1. In1 Pd7 Si2 in I4/mmm: r2SCAN bulk modulus B_0 169 GPa
2. BaPt in P63/mmc: r2SCAN absorptive part of the interband relative permittivity at 0.5 eV 52, absorptive part of the interband relative permittivity at 0.75 eV 31, absorptive part of the interband relative permittivity at 1 eV 10, absorptive part of the interband relative permittivity at 1.25 eV 8.2, absorptive part of the interband relative permittivity at 1.5 eV 7.8, absorptive part of the interband relative permittivity at 2 eV 6.9
3. Ga1 In2 La2 in C2/m: r2SCAN ΔE_f -0.7 eV per atom
4. Br6 Ca1 Na1 Pu1 in P-31c: r2SCAN+U energy separation between the spin-up and spin-down valence band maxima 0.92 eV, opposite-spin CBM relative to the overall CBM 1.70 eV
5. C₂₄H₂₂Br₆N₄O₂Pt in P-1: r2SCAN+rVV10 shifted to the HSE06 gap long-wavelength refractive index 2.00, ε_∞ 4.01, refractive index n (λ = 589 nm) 2.12, long-wavelength birefringence 0.411, birefringence Δn at 589 nm 0.490, V_d 10
6. Al1 Pt4 Si3 Y2 in P-4m2: r2SCAN spectral extent of optical hyperbolicity 0.00 eV, ⟨ε_2^inter⟩ (800–2500 nm) 28
7. Ba3 Ir1 K1 O6 in R-3c, 193Ir Mössbauer spectrum: r2SCAN Ir isomer shift relative to Ir metal -0.14 mm/s
8. CrCo2Ir in Amm2: r2SCAN calculated bandgap energy 0.0 eV